According to DFT (r2SCAN), the 193Ir Mössbauer spectrum of SrMg4Ir (Pmma) has a ΔE_Q(Ir) of -1.43 mm/s, an iridium electric field gradient (V_zz) of -9.10 ×10²¹ V/m² and a η_Q(Ir) of 0.35.